Q: What does PBEsol give for a (101)-oriented surface of L10 AuCu (P4/mmm, #123) (11.1-Å-thick slab)?
A: The density of states within about 0.2 eV of the Fermi level is 0.316 states/eV per atom.

Q: What does PBEsol give for Co3Pt3Ni2 (Immm, #71)?
A: The density of states within about 0.2 eV of the Fermi level is 1.210 states/eV per atom, the spin polarisation near the Fermi level is -69.09 % and the largest spin moment on one atom is 1.863 μB.

Q: What does PBEsol give for a (101)-oriented surface of Sc3Au2Cu (P4/mmm, #123) (9.4-Å-thick slab)?
A: The density of states within about 0.2 eV of the Fermi level is 0.902 states/eV per atom.

Task: estimate the r²SCAN+rVV10 result for Nb8Ge (Fmmm).
Answer: density of states within about 0.2 eV of the Fermi level 0.885 states/eV per atom

Task: estimate the HSE06 result for a (001)-oriented surface of Sc5BiSe4 (Immm, #71) (9.7-Å-thick slab).
Answer: density of states within about 0.2 eV of the Fermi level 0.434 states/eV per atom

Q: What does SG4 give for Sc3RhGaAl2Sn2 (Amm2, #38)?
A: The density of states within about 0.2 eV of the Fermi level is 0.336 states/eV per atom.

Q: What does r²SCAN+rVV10 give for the (110) surface of HfZr2Zn3 (P4/mmm) (11.6 Å film)?
A: The density of states within about 0.2 eV of the Fermi level is 0.698 states/eV per atom.

Task: estimate the PBEsol result for a (010)-oriented surface of TiNb2Mo3 (Amm2, #38) (6.8-Å-thick slab).
Answer: density of states within about 0.2 eV of the Fermi level 1.270 states/eV per atom

Q: What does r²SCAN give for a (010)-oriented surface of CaMgPd (Pnma, #62) (8.6-Å-thick slab) (remark: doubtful)?
A: The density of states within about 0.2 eV of the Fermi level is 0.453 states/eV per atom.

Q: What does LDA give for a (001)-oriented surface of U2RuC2 (I4/mmm, #139) (6.2-Å-thick slab)?
A: The density of states within about 0.2 eV of the Fermi level is 1.542 states/eV per atom, the spin polarisation near the Fermi level is 38.92 % and the largest spin moment on one atom is 0.625 μB.

Q: What does N12 give for a (110)-oriented surface of Pt2ZnSi2 (C2/m, #12) (12.4-Å-thick slab)?
A: The density of states within about 0.2 eV of the Fermi level is 0.269 states/eV per atom.

Q: What does PBEsol give for the (001) surface of Ti5In6 (Immm) (13.2 Å film)?
A: The density of states within about 0.2 eV of the Fermi level is 1.117 states/eV per atom.

Q: What does HSE06 give for a (11-20)-oriented surface of Zr2Mo2C3 (R3m, #160) (4.7-Å-thick slab)?
A: The density of states within about 0.2 eV of the Fermi level is 0.368 states/eV per atom.

Task: estimate the r²SCAN+D3(BJ) result for a (110)-oriented surface of ScHfAu4 (P4/mmm, #123) (5.0-Å-thick slab).
Answer: density of states within about 0.2 eV of the Fermi level 0.643 states/eV per atom

Q: What does optPBE-vdW give for a (101)-oriented surface of Ag3Cu7 (P4/mmm, #123) (11.2-Å-thick slab)?
A: The density of states within about 0.2 eV of the Fermi level is 0.266 states/eV per atom.

Q: What does r²SCAN give for a (001)-oriented surface of Ru2Si (C2/m, #12) (10.8-Å-thick slab)?
A: The density of states within about 0.2 eV of the Fermi level is 0.657 states/eV per atom.